Calculated properties

formula; case; method; remark; result
amorphous SiO2 with 4.1 OH per nm²; "reaction Ru(dmbd)(CO)3 → Ru(dmbd)(CO)2* + CO (Ru(dmbd)(CO)3 = tricarbonyl(2,3-dimethylbutadiene)ruthenium) at a full inhibitor layer of bis(dimethylamino)dimethylsilane (bound by SiMe2(NMe2)2 + H* → SiC4H12N* + C2H7N; 2.1 per nm²), 1.45 nm² cell, gas at 10 Pa"; transition-state theory on r2SCAN+rVV10; "not checked against measurements; one patch of a glass that a learned potential made; the slab has a lower form; with estimated vibrations"; "log10 of net reaction events per site per second at 150 °C, disregarding competing reactions -21.8; log10 of net reaction events per site per second at 250 °C, disregarding competing reactions -18.3; log10 of net reaction events per site per second at 350 °C, disregarding competing reactions -15.9"
amorphous Al2O3 with 7.2 OH per nm²; "reaction Mo(CO)6 → Mo(CO)5* + CO at a full inhibitor layer of (dimethylamino)dimethyl(octyl)silane (bound by SiMe2(nOct)(NMe2) + H* → SiC10H23* + C2H7N; 2.7 per nm²), 1.11 nm² cell, gas at 10 Pa"; transition-state theory on rev-vdW-DF2//r2SCAN+rVV10; "not checked against measurements; from a constrained structure, not a true saddle; one patch of a glass that a learned potential made; the final products' energy is unknown; the slab has a lower form; with estimated vibrations"; "log10 of net reaction events per site per second at 150 °C, disregarding competing reactions -71.6; log10 of net reaction events per site per second at 250 °C, disregarding competing reactions -58.0; log10 of net reaction events per site per second at 350 °C, disregarding competing reactions -48.7"
pristine W(110); "reaction HfCl4 → HfCl3* + Cl* at a full inhibitor layer of methanethiol (bound by MeSH → CH3S* + ½ H2; 8.1 per nm²), less one molecule per cell,, supercell area 1.48 nm², p_gas = 10 Pa"; transition-state theory on r2SCAN+rVV10; "not checked against measurements; a higher saddle may lie on the way; a lower path may exist; a product has no bond to the surface, and might desorb; an unconfirmed saddle; other bonds change too; the inhibitors move aside, over an unknown barrier; the product can fall back, so it assumes a further step that takes 1 s; the reference layer relaxed to a lower form; with estimated vibrations"; "log10 of net reaction events per site per second at 150 °C, disregarding competing reactions -6.7; log10 of net reaction events per site per second at 250 °C, disregarding competing reactions -8.1; log10 of net reaction events per site per second at 350 °C, disregarding competing reactions -9.0"
clean (100) surface of TiN; "reaction [C6H5N]H* + MoCp2H2 → [C6H5N]MoH(C5H5)2* + H2 (MoCp2H2 = bis(cyclopentadienyl)dihydridomolybdenum) at a full inhibitor layer of aniline (bound by aniline → C6H6N* + ½ H2; 4.5 per nm²), less one molecule per cell,, supercell area 1.78 nm², p_gas = 10 Pa"; transition-state theory on optB88-vdW//r2SCAN+rVV10; "not checked against measurements; a higher saddle may lie on the way; a spectator ligand has slipped on or left its metal; an unconfirmed saddle; other bonds change too; with estimated vibrations"; "log10 of net reaction events per site per second at 150 °C, disregarding competing reactions -35.0; log10 of net reaction events per site per second at 250 °C, disregarding competing reactions -28.5; log10 of net reaction events per site per second at 350 °C, disregarding competing reactions -24.0"
amorphous Si3N4 with 4.3 NH2 and 4.3 NH per nm²; "reaction N-H* + Hf(NO3)4 → N-Hf(NO3)3* + HNO3 at a full inhibitor layer of acetic acid (bound by AcOH + NH2* → C2H3O2* + NH3; 4.3 per nm²), 1.16 nm² cell, gas at 10 Pa"; transition-state theory on ωB97M-V//r2SCAN+rVV10; "not checked against measurements; from a constrained structure, not a true saddle; its edge-sharing tetrahedra may be unusually reactive; one patch of a glass that a learned potential made; the slab has a lower form; with estimated vibrations"; "log10 of net reaction events per site per second at 150 °C, disregarding competing reactions -7.1; log10 of net reaction events per site per second at 250 °C, disregarding competing reactions -6.4; log10 of net reaction events per site per second at 350 °C, disregarding competing reactions -5.9"
bare Ru(0001); "reaction Ru(cymene)(chd) → Ru(cymene)* + chd* (Ru(cymene)(chd) = (1,3-cyclohexadiene)(p-cymene)ruthenium) at a full inhibitor layer of butanethiol (bound by BuSH → C4H9S* + ½ H2; 5.7 per nm²), less one molecule per cell,, 1.57 nm² cell, gas at 10 Pa"; transition-state theory on r2SCAN+rVV10; "not checked against measurements; from a constrained structure, not a true saddle; the final products' energy is unknown; with estimated vibrations"; "log10 of net reaction events per site per second at 150 °C, disregarding competing reactions -63.6; log10 of net reaction events per site per second at 250 °C, disregarding competing reactions -52.0; log10 of net reaction events per site per second at 350 °C, disregarding competing reactions -44.1"
amorphous TiO2 with 4.1 OH per nm²; "reaction O-H* + Ru(EtCp)2 → O-Ru(EtCp)* + EtCpH (Ru(EtCp)2 = bis(ethylcyclopentadienyl)ruthenium) at a full inhibitor layer of butanethiol (bound by BuSH + OH* → C4H9S* + H2O; 2.7 per nm²), 1.46 nm² cell, gas at 10 Pa"; transition-state theory on rev-vdW-DF2//r2SCAN+rVV10; "not checked against measurements; an unconfirmed saddle; one patch of a glass that a learned potential made; the separated products may be too high; with estimated vibrations"; "log10 of net reaction events per site per second at 150 °C, disregarding competing reactions -21.1; log10 of net reaction events per site per second at 250 °C, disregarding competing reactions -17.4; log10 of net reaction events per site per second at 350 °C, disregarding competing reactions -14.8"
a-HfO2 slab with 6.7 surface OH per nm²; "reaction C6H13S* → C6H12 + S* + H* at a full inhibitor layer of hexanethiol (bound by HexSH + OH* → C6H13S* + H2O; 4.2 per nm²), 1.19 nm² supercell"; transition-state theory on r2SCAN+rVV10; "this method missed its lab check on layers' densities and losses; one patch of a glass that a learned potential made; the loss may only thin the layer; with estimated vibrations"; "log10 of net reaction events per site per second at 150 °C, disregarding competing reactions -11.2; log10 of net reaction events per site per second at 250 °C, disregarding competing reactions -6.6; log10 of net reaction events per site per second at 350 °C, disregarding competing reactions -3.5; log10 of net reaction events per site per second at 450 °C, disregarding competing reactions -1.2"
bare Mo(110); "reaction PhPO3H2 → C6H6O3P* + H* (by O-H scission; PhPO3H2 = phenylphosphonic acid), 1.12 nm² cell, gas at 10 Pa"; transition-state theory on r2SCAN+rVV10; this method missed its lab check on sticking probabilities; "log10 of net reaction events per site per second at 150 °C, disregarding competing reactions 4.3; log10 of net reaction events per site per second at 250 °C, disregarding competing reactions 4.3; log10 of net reaction events per site per second at 350 °C, disregarding competing reactions 4.2; log10 of net reaction events per site per second at 450 °C, disregarding competing reactions 4.2"
AlN(0001) with θ(NH2) = 0.75 and θ(NH3) = 0.25 per top-layer Al atom; reaction N-H* + Hf(MeCp)2Me(OMe) → N-Hf(MeCp)2(OMe)* + CH4 (Hf(MeCp)2Me(OMe) = methoxo(methyl)bis(methylcyclopentadienyl)hafnium), supercell area 1.00 nm², p_gas = 10 Pa; transition-state theory on HSE06-D3(BJ)//r2SCAN+rVV10; "r2SCAN+rVV10 missed its lab check on sticking probabilities; an approximate top, which may be no true saddle; the polar slab has an unscreened field; the saddle may be that of another motion"; "log10 of net reaction events per site per second at 150 °C, disregarding competing reactions -19.2; log10 of net reaction events per site per second at 250 °C, disregarding competing reactions -16.1; log10 of net reaction events per site per second at 350 °C, disregarding competing reactions -13.9; log10 of net reaction events per site per second at 450 °C, disregarding competing reactions -12.4"
model native oxide of Cu: Cu2O(100), bridging OH coverage 5.6 per nm²; "reaction [C5H7O2]* + Ru(EtCp)2 → EtCp* + [C5H7O2]Ru(EtCp)* (Ru(EtCp)2 = bis(ethylcyclopentadienyl)ruthenium) at a full inhibitor layer of acetylacetone (enol) (bound by Hacac + OH* → C5H7O2* + H2O; 2.8 per nm²), supercell area 1.43 nm², p_gas = 10 Pa"; transition-state theory on r2SCAN+rVV10; "not checked against measurements; from a constrained structure, not a true saddle; the constraint may raise the top; the product can fall back, so it assumes a further step that takes 1 s; with estimated vibrations"; "log10 of net reaction events per site per second at 150 °C, disregarding competing reactions -35.0; log10 of net reaction events per site per second at 250 °C, disregarding competing reactions -30.9; log10 of net reaction events per site per second at 350 °C, disregarding competing reactions -28.1"
bare Cu(111); "reaction [C6H5S]* + HfCl4 → Cl* + [C6H5S]HfCl3 at a full inhibitor layer of benzenethiol (bound by PhSH → C6H5S* + ½ H2; 5.4 per nm²), 1.48 nm² cell, gas at 10 Pa"; transition-state theory on r2SCAN+rVV10; "not checked against measurements; a higher saddle may lie on the way; an inhibitor lifts off the surface, over an unknown barrier; from a constrained structure, not a true saddle; with estimated vibrations"; "log10 of net reaction events per site per second at 150 °C, disregarding competing reactions -11.9; log10 of net reaction events per site per second at 250 °C, disregarding competing reactions -9.6; log10 of net reaction events per site per second at 350 °C, disregarding competing reactions -8.0"